Simulation summary

4H-SiC, complex of Si-site Be and Si-site Sc, 4H polytype, -1 charge state, Si site with 4 C neighbors at 1.88–1.89 Å / r2SCAN meta-GGA (remark: such values missed their lab check; HSE06 may give another structure) / Si 2p BE shift vs. defect-free bulk in the initial-state approximation (single atom 2.7 Å from the defect centre, higher-valued of 2 environments at this distance) -0.24 eV / C 1s XPS binding energy shift from the pristine host (initial-state approximation, one atom 3.2 Å away from the defect center) 0.73 eV / C 1s XPS binding energy shift from the pristine host (initial-state approximation, one atom 3.4 Å away from the defect center) 0.28 eV / Si 2p XPS binding energy shift from the pristine host (initial-state approximation, one atom 3.5 Å away from the defect center) -0.41 eV / C 1s XPS binding energy shift from the pristine host (initial-state approximation, one atom 3.5 Å away from the defect center) -1.01 eV / Si 2p XPS binding energy shift from the pristine host (initial-state approximation, one atom 3.9 Å away from the defect center) -0.53 eV